compound; symmetry; case; functional; remark; result
CaIn6Ga; P4/mmm; neutral Ga vacancy, 32-atom cell, from the pure elements; HSE06; doubtful: it includes the strain energy of another functional's geometry; defect formation energy 0.22 eV
HfTaSe2Te2; Cm; -; rVV10; -; volume 26.7 Å^3/atom
LaFe2PN; Cmcm; arsenic on the phosphorus site, 1 in 6; r²SCAN; -; "D(E) averaged from about 0.4 eV below to about 0.4 eV above E_F 0.696 states/eV per atom; spin polarization near the Fermi level -28.93 %; maximum site-projected spin moment 2.407 μB"
Pt6Ni5Al; C2/m; (100) surface, 19.4 Å film; r²SCAN; -; "D(E) averaged from about 0.2 eV below to about 0.2 eV above E_F 0.831 states/eV per atom; spin polarization near the Fermi level -55.59 %; maximum site-projected spin moment 0.984 μB"
Hf2CrMn3; R-3m; neutral vacancy on the chromium sublattice, 24-atom cell, from the pure elements; r²SCAN; doubtful: it includes the strain energy of another functional's geometry; defect formation energy 3.00 eV
Ag3Cu7(101) surface; P4/mmm; 11.2 Å film; HSE06; -; D(E) averaged from about 0.2 eV below to about 0.2 eV above E_F 0.201 states/eV per atom
AlHfNbO6; P42nm; neutral vacancy on the niobium sublattice, 36-atom cell; r²SCAN+rVV10; -; "M_tot per cell 5 μB; maximum site-projected spin moment 1.069 μB"
Y3AuAl3Si2; P31m; neutral Si vacancy, 27-atom cell, from the pure elements; HSE06; doubtful: it includes the strain energy of another functional's geometry; defect formation energy 1.92 eV
TaNbCo2P2; Pmn21; -; SOGGA11; -; ΔH_f -0.87 eV/atom
ZrSe2Cl2; C2/m; -; PET-OMAD-S+D3(BJ) (machine-learned potential); -; ΔH_f -1.39 eV/atom
Sc2VAsO8; I-4m2; -; LDA+U; doubtful: it includes the strain energy of another functional's geometry; ΔE_mix vs. I41/amd ScVO4 and I41/amd ScAsO4 0.929 meV/atom
Mg2AgAlS4(100) surface; I-42m; 5.7 Å film; PBEsol; -; IP 6.10 eV
Zr2In(001) surface; C2/m; 6.9 Å film; r²SCAN+rVV10; -; D(E) averaged from about 0.2 eV below to about 0.2 eV above E_F 0.865 states/eV per atom
Ca3Pt7Al2; C2/m; neutral vacancy on the calcium sublattice (20-fold site), 36-atom cell; PBEsol; -; D(E) averaged from about 0.4 eV below to about 0.4 eV above E_F 0.458 states/eV per atom
TaIr; Pmma; tungsten on the tantalum site (site 1 of 2), 1 in 12; MS-PBEl; doubtful: it includes the strain energy of another functional's geometry; substitutional energy 0.60 eV
In4Al3P4As3; Cm; S substituting for As (site 2 of 3), 1 in 9; HSE06; doubtful: it includes the strain energy of another functional's geometry; substitutional energy 0.41 eV